DFT results

1. 3-layer stack of α-In2Se3 (fourfold side down) in AbBcA CbBaC AbBcA stacking, stacking written from the bottom layer up, anion sites capitalized: LDA (remark: not checked against measurements; rough, as the gap is nearly or fully closed; the LDA lacks long-range dispersion) interlayer binding energy Eb per interface 12.22 meV/Å^2
2. a 4-layer stack of MoS2 in AbA CaC AcA CbC stacking, sites lettered from the bottom, anions in capitals: r2SCAN+rVV10 (remark: not checked against measurements) interlayer binding energy Eb per interface 22.12 meV/Å^2, potential step (top vacuum minus bottom vacuum) 0.0 mV, out-of-plane 2D polarisation (positive upwards) 0.000 pC/m
3. 3-layer stack of GaS in AbbA BccB AbbA stacking, stacking written from the bottom layer up, anion sites capitalized: r2SCAN+rVV10 (remark: not checked against measurements) interlayer binding energy Eb per interface 15.46 meV/Å^2, potential step (top vacuum minus bottom vacuum) 0.0 mV, out-of-plane 2D polarisation (positive upwards) 0.000 pC/m
4. 3-layer stack of H-MoTe2 in AbA CaC AcA stacking, stacking written from the bottom layer up, anion sites capitalized: LDA (remark: not checked against measurements; the LDA lacks long-range dispersion) interlayer binding energy Eb per interface 14.60 meV/Å^2
5. 3-layer MoSe2 with AbA CaC AcA stacking, stacking written from the bottom layer up, anion sites capitalized: LDA (remark: not checked against measurements; the LDA lacks long-range dispersion) interlayer binding energy Eb per interface 13.30 meV/Å^2
6. a bilayer of WSSe (S-W-Se from the bottom) on WSSe (Se-W-S from the bottom) sliding from AbA BcB to AbA CaC stacking, sites lettered from the bottom, anions in capitals: LDA (remark: not checked against measurements; the LDA lacks long-range dispersion) interlayer BE 12.67 meV/Å^2
7. antiparallel bilayer of PtS2 on H-MoTe2 sliding from AbA BaC to AbA CbA stacking, anion positions in capital letters, lowest plane first, strained to remove the lattice mismatch: LDA (remark: not checked against measurements; the LDA lacks long-range dispersion) interlayer E_bind for AbA BaC stacking 14.23 meV/Å^2
8. 4-layer WSe2 with AbA BaB AbA BaB stacking, stacking written from the bottom layer up, anion sites capitalized: LDA (remark: not checked against measurements; the LDA lacks long-range dispersion) interlayer binding energy Eb per interface 13.43 meV/Å^2
9. antiparallel bilayer of MgCl2 on H-MoTe2 sliding from AbA BaC to AbA CbA stacking, anion positions in capital letters, lowest plane first, strained to remove the lattice mismatch: rev-vdW-DF2 (remark: not checked against measurements; sensitive to the choice of valence shells) interlayer E_bind for AbA BaC stacking 15.07 meV/Å^2, sliding energy barrier from AbA BaC stacking 12.61 meV per unit cell, barrier height per area ΔE/A for sliding out of AbA BaC stacking 1.150 meV/Å^2, sliding barrier (out of AbA CbA stacking) 6.23 meV per unit cell, maximum interlayer shear stress for sliding out of AbA BaC stacking 253 MPa
10. a 5-layer stack of BN in Ab Bc Ab Ba Ab stacking, sites lettered from the bottom, anions in capitals: r2SCAN+rVV10 (remark: not checked against measurements) interlayer binding energy Eb per interface 21.45 meV/Å^2, potential step (top vacuum minus bottom vacuum) -5.1 mV, out-of-plane 2D polarisation (positive upwards) -0.045 pC/m
11. 3L WS2 (AbA/BcB/AbA), stacking written from the bottom layer up, anion sites capitalized: LDA (remark: not checked against measurements; the LDA lacks long-range dispersion) interlayer binding energy Eb per interface 12.13 meV/Å^2
12. monolayer SnS2 on monolayer GaSe in parallel alignment, on sliding from AbbA BcA to AbbA CaB registry, anion positions in capital letters, lowest plane first, strained to remove the lattice mismatch: rev-vdW-DF2 (remark: not checked against measurements; sensitive to the choice of valence shells) interlayer binding energy (in AbbA BcA stacking) 16.64 meV/Å², sliding barrier (out of AbbA BcA stacking) 19.96 meV per unit cell, sliding barrier per area (out of AbbA BcA stacking) 1.657 meV/Å², sliding barrier (out of AbbA CaB stacking) 12.80 meV per unit cell, peak interlayer shear stress (out of AbbA BcA stacking) 355 MPa